Computed values

At the rev-vdW-DF2 level, Ru2Cu3Pt5Al4 [Amm2, orthorhombic] (remark: doubtful: it includes the strain energy of another functional's geometry) shows a formation energy from the elements of -0.25 eV per atom.

According to GGA-PBEsol, V2CoNi2Si4 [P3m1, trigonal] has a net magnetic moment μ of 0.15 Bohr magnetons per atom.

At the MACE-MPA-0 (machine-learned potential) level, a (11-20)-oriented Fe2CoNi3 surface [P-3m1, trigonal] (thickness t = 7.4 Å) shows a surface energy σ of 2.52 J/m².

At the MS-PBEl level, the neutral nitrogen vacancy (V(N)) in InAlNSb [P3m1, trigonal] (36-atom supercell, elemental reference states) (remark: doubtful: it includes the strain energy of another functional's geometry) shows a defect formation enthalpy ΔHf of 0.01 eV.

At the r²SCAN level, platinum incorporated on the cobalt sublattice (Pt(Co)) in D019 WCo3 (1 in every 18 substituted) (remark: doubtful: it includes the strain energy of another functional's geometry) shows a substitution energy E_sub of -0.36 eV.

According to r²SCAN, Ca4H3F5 [Pm, monoclinic] has a formation energy from the elements of -2.87 eV per atom.

At the r²SCAN level, the neutral magnesium vacancy (V(Mg)) in Mg2ZnGa9 [P4/mmm, tetragonal] (24-atom simulation cell) shows a mean outward relaxation of the nearest neighbours around the defect of -0.095 Å and a maximum host-atom displacement Δr_max of 0.295 Å.

According to MS1, Zr2TaTe6 [C2/m, monoclinic] (remark: doubtful: it includes the strain energy of another functional's geometry) has a formation energy from the elements of -0.69 eV per atom.

According to r2SCAN+rVV10, a (10-10)-oriented La3RuIn surface [P6_3/mmc, hexagonal] (thickness t = 6.5 Å) has an electronic density of states near the Fermi level (within about 0.2 eV) of 1.016 states/eV per atom.

At the HSE03 level, ScAgZrS4 [Imma] shows a calculated widest band gap in the vicinity of the Fermi level of 1.254 eV and a calculated gap between the highest occupied and lowest unoccupied levels of 1.254 eV.

At the HSE level, a (10-10)-oriented In2Sn7 surface [P-31m, trigonal] (thickness t = 9.8 Å) shows an E_vac − EF of 3.92 eV.

At the r²SCAN level, lutetium incorporated on the tantalum sublattice (Lu(Ta)) in beta-TaNO (Lu doping level: 25%) shows a unit-cell edge length a of 5.236 Å, a b of 4.837 Å, a c-axis lattice parameter of 5.464 Å, a mean distance between the dopant and its 7 nearest neighbours of 2.262 Å and a ΔV/V (per-atom volumes) of 6.814 %.

According to B1WC, thallium incorporated on the gallium sublattice (Tl(Ga)) in MgGa2SnAs4 [I-42m, tetragonal] (1 in every 8 substituted) has a calculated widest band gap in the vicinity of the Fermi level of 0.911 eV and a calculated gap between the highest occupied and lowest unoccupied levels of 0.911 eV.

According to DFT-LDA, cadmium incorporated on the aluminum sublattice (Cd(Al)) (13-fold site) in Ti6Ir7Al16 [Fm-3m, cubic] (1 in every 16 substituted) (remark: doubtful: it includes the strain energy of another functional's geometry) has a substitution energy E_sub of 1.69 eV.

At the GGA-PBEsol level, a (110)-oriented TaFe surface [Pm-3m, cubic] (thickness t = 10.7 Å) shows a net magnetic moment μ of 0.18 Bohr magnetons per atom.

According to PET-MAD-S 1.6 (machine-learned potential), a neutral gold self-interstitial (Au(i)) in Mg3Au12In [P4/mmm, tetragonal] (32-atom supercell, elemental reference states) has a defect formation enthalpy ΔHf of 2.19 eV.